## ZnFeMnMo (space group F-43m), at the lattice parameters of MoMnFeAl
PET-OMat-S (machine-learned potential) results
bulk modulus B_0: 207 GPa